According to PBEsol on HSE06 geometries, N on the O site complexed with N on the O site in monoclinic HfO2 in #14 (charge +2, spin 1, on the O site with 3 Hf at a mean 2.08 Å and the O site with 3 Hf at a mean 2.08 Å, about C1 symmetry, nucleus: O with 4 Hf at 2.15 to 2.25 Å, 2.84 Å from the atom with the most spin) (remark: the sign means little, as η is near 1) has an eQV_zz/h at the ¹⁷O nucleus of -0.68 MHz.

According to r2SCAN on HSE06 geometries, F on the O site complexed with a Si monovacancy in α-quartz O2Si (charge -2, spin 1/2, about C1 symmetry, nucleus: O with 1 Si at 1.58 Å, 2.29 Å from the atom with the most spin) (remark: HSE06, which gave the structure, may spread the hole too far) has an eQV_zz/h at the ¹⁷O nucleus of -5.87 MHz and an atomic spin population (Voronoi partitioning) of 0.337 electrons.

According to r2SCAN on HSE06 geometries, a Zn monovacancy in GaInO4Zn in #10 (Ga and Zn ordered in rows, charge -1, spin 1/2, about Cs symmetry, nucleus: O with 2 Ga at 1.84 Å and 1 Zn at 2.16 Å, 3.06 Å from the atom with the most spin) (remark: this charge is never the stable one) has an eQV_zz/h at the ¹⁷O nucleus of -4.22 MHz and an atomic spin population (Voronoi partitioning) of 0.072 electrons.

At the DD-PBE0 on HSE06 geometries level, Mn on Ga's site in beta-Ga2O3 in C2/m (charge +1, spin 3/2, on the Ga site with 6 O at a mean 2.00 Å, about Cs symmetry, nucleus: O with 3 Ga at 1.89 to 2.13 Å and 1 Mn at 1.92 Å, 1.92 Å from the atom with the most spin) (remark: the sign means little, as η is near 1) shows an eQV_zz/h at the ¹⁷O nucleus of 2.92 MHz.